{"compound": "single Cu atom on a free-standing 1H-MoS₂ sheet one layer thick, with one S vacancy on its upper face, stretched 4% biaxially", "method": "RPBE on r²SCAN+rVV10 geometries", "remark": "not checked against measurements; the top is a crossing of two electronic states; from below, a trap on the path costs more to leave", "activation energy for passing through the sheet from above, starting from the landing site [eV]": 3.06, "permeation barrier through the sheet from the lower side, relative to the adsorption site where the atom lands [eV]": 2.02}
{"compound": "reaction Ir(CH2CHCHCH2)(Cp)* → Ir(cyclo[CCHCHCHCH])(CH2CHCHCH2)* + H* on Ir(111)", "method": "r²SCAN+rVV10//rev-vdW-DF2", "remark": "this method puts whole depositions too far uphill", "surface reaction energy ΔE, each adsorbate in its own cell [eV]": -3.57}
{"compound": "antipolar orthorhombic (Pbca) Hf0.5Zr0.5O2 with uncompensated vacancies on 1.56% of the O sites", "system": "clamped to the polar phase's (001) plane at -2% biaxial strain, in its own lowest orientation, one quasi-random Hf16Zr16O63 cell", "method": "HSE06 on r²SCAN+rVV10 geometries", "remark": "not checked against measurements", "calculated band gap (counting any defect levels) [eV]": 2.41}
{"compound": "gas-phase reaction In(vinyl)Cl2 → InHCl2 + C2H2", "method": "transition-state theory on ωB97M(2)//PBE0-D3(BJ)", "remark": "not checked against measurements", "log10 of the high-pressure-limit unimolecular rate constant k∞ in s⁻¹ at 200 °C": -15.4, "log10 of the high-pressure-limit unimolecular rate constant k∞ in s⁻¹ at 300 °C": -10.3, "log10 of the high-pressure-limit unimolecular rate constant k∞ in s⁻¹ at 400 °C": -6.7}
{"compound": "gas-phase dissociative electron attachment e⁻ + SbH2Me → SbH2 + CH3⁻", "method": "CCSD(T)//ωB97X-D3(BJ)", "remark": "not checked against measurements", "thermochemical threshold Eth(0 K) [eV]": 2.30}
{"compound": "α-cristobalite SiO₂(101) with a single-silanol density of 4.9 nm⁻²", "system": "band of the O-H stretch of OH bonded to Si (one mode per cell) at the reacting site after the step Mo(CO)6 → Mo(CO)5* + CO, in-plane cell area of 1.6 nm²", "method": "rev-vdW-DF2", "remark": "the product may have lower forms", "mean bond distance of the stretching bonds [Å]": 0.970}
{"compound": "an isolated pair of neutral Si and Au atoms", "system": "lowest electronic state found, relative to the separate atoms", "method": "scalar-relativistic LDA", "remark": "not checked against measurements", "pair potential V(r) at r = 2 Å [eV]": -3.731}
{"compound": "amorphous InGaZnO₄ with a low mass density of 5.53 g cm⁻³", "system": "Zn atom (bonded to 4 O; 3.10 Å from the defect) at interstitial H (charge +1; as a hydroxyl; nearest metals In at 2.6 Å, In at 2.6 Å, Ga at 2.8 Å, Zn at 3.1 Å and In at 3.1 Å)", "method": "LAK on r²SCAN geometries", "remark": "such values missed their lab check; a learned potential made the glass; includes a lasting rearrangement of the glass", "nuclear quadrupole coupling constant C_Q of ⁶⁷Zn [MHz]": 24.6}
{"compound": "Al–Co pair (neutral atoms, isolated)", "system": "lowest electronic state found, unrestricted calculation", "method": "scalar-relativistic r²SCAN", "N↑ − N↓ at 1.1 Å separation": 0.00, "N↑ − N↓ at 1.2 Å separation": 0.00, "N↑ − N↓ at 1.3 Å separation": 0.00, "N↑ − N↓ at 1.4 Å separation": 2, "N↑ − N↓ at 1.5 Å separation": 2, "N↑ − N↓ at 1.6 Å separation": 2}
{"compound": "tetragonal (P42/nmc) ZrO₂:Be with Be at a cation-site fraction of 3.12% and compensating V_O at an O-site fraction of 1.56%", "system": "fully relaxed Zr₃₁BeO₆₃ supercell, one special quasi-random structure", "method": "r²SCAN+rVV10", "CN_eff(Be)": 3.9, "mean Be bond length [Å]": 1.681, "CN_eff(Zr)": 6.6, "mean Zr bond length [Å]": 2.148, "CN_eff(O)": 3.2, "mean O bond length [Å]": 2.124}
{"compound": "H abstraction from CH₃CH₂OH* to give CH₃CHOH* and H* on Ru(0001) bearing 1.3 PhEt per nm²", "system": "1.59 nm² cell, PhEt: ethylbenzene", "method": "rev-vdW-DF2", "carbon-hydrogen distance in the activated complex (bond being broken) [Å]": 1.49, "ν‡ (magnitude of the imaginary frequency, fixed slab) [cm^-1]": 907, "q_Bader(ads) at the TS [e]": -0.18, "ΔE_ZPE‡ for the forward reaction [eV]": -0.17}
{"compound": "amorphous Al₂O₃ with 7.2×10¹⁴ OH/cm²", "system": "reaction [C2H2N3]* + Mo(CO)6 → [C2H2N3]Mo(CO)5* + CO at a full inhibitor layer of 1,2,4-triazole (bound by triazole + OH* → C2H2N3* + H2O; 2.7 per nm²), less one molecule per cell,, 10 Pa gas pressure, 1.11 nm² cell", "method": "transition-state theory on optB88-vdW//r²SCAN+rVV10", "remark": "not checked against measurements; an unconfirmed saddle; one patch of a glass that a learned potential made; the slab has a lower form; with estimated vibrations", "log10(k/s⁻¹) from the adsorbed state at 250 °C": -0.6}
{"compound": "P substituting for Ti at the (131) twin boundary in C54 TiSi2", "system": "2.74 solute atoms per nm², with a the shortest axis and c the longest", "method": "LAK + Landauer transport", "remark": "the same calculation in r2SCAN missed its lab check on pure metals' clean boundaries; may not be converged", "RA_doped − RA_clean [fΩ m²]": -0.16, "area-specific resistance [fΩ m²]": 1.75, "mean electron reflectivity [%]": 52.3, "G/A (Landauer) [×10¹⁵ S/m²]": 0.2994}
{"compound": "BN", "space_group": "F-43m", "system": "interstitial O, charge -2", "method": "HSE", "O–B distance to the 4 nearest B neighbors [Å]": 1.47, "k_stretch(O–B) for the 4 nearest B atoms [eV/Å²]": 7.7, "O–N distance to the 6 nearest N neighbors [Å]": 1.99, "k_stretch(O–N) for the 6 nearest N atoms [eV/Å²]": 21.5}
{"compound": "gas-phase dissociative electron attachment e⁻ + PMe2(NEt2) → PMe(NEt2) + CH3⁻", "method": "B2GP-PLYP-D3(BJ)//ωB97X-D3(BJ)", "remark": "not checked against measurements", "thermochemical threshold Eth(0 K) [eV]": 2.89}
{"compound": "H elimination from adsorbed cyclo[C(CCH₃)CCHCHCH] to adsorbed cyclo[C(CCH₂)CCHCHCH] plus adsorbed H on the Si-terminated NiSi₂(111) surface", "method": "RPBE//rev-vdW-DF2", "Ea from the adsorbed reactant [eV]": 1.28}